Simulation summary

* Ta2Ni5 in Ibam, #72: PET-OMat-S (machine-learned potential) E_form -0.3 eV per atom
* Cd3Zn3Te4Se2 in Cm: DFT-HSE06 mass density 5.552 g/cm³, mean nearest-neighbour (NN) spacing 2.613 angstrom, a-axis length 19.15 angstrom, b-axis length 4.382 angstrom, length of lattice vector c 8.797 angstrom, lattice parameter β (conventional cell) 103.2 degrees
* Ca3STe2 in P-3m1, #164, neutral O at an interstitial site, 24-atom simulation cell: DFT-PBEsol maximum change in position of a host atom 0.546 angstrom
* Y5IrZn4 in P4/mmm, #123, (110) surface, 7.4 Å thick film: DFT (LDA) (remark: doubtful: it includes the strain energy of another functional's geometry) specific surface energy 1.5 J m-2
* K2AgAuS2 in C2/m, #12, (010) surface, 6.3 Å thick film: HISS calculated Eg 3.5 eV
* ScAl5N6 in P31m, #157, (10-10) surface, 14.3 Å thick film: MACE-MPA-0 (machine-learned potential) specific surface energy 2.1 J m-2
* CdSnZnO3 in P2_1/m, #11, (010) surface, 8.8 Å thick film: DFT-HSE06 specific surface energy 0.5 J m-2
* Ba5BiAs2 in I4/mcm, #140: DFT-PBEsol (remark: doubtful: it relaxed to a cell whose proportions differ from the given one's by over 8%) near-Fermi-level density of states (DOS, window half-width ≈ 0.4 eV) 0.607 states/eV per atom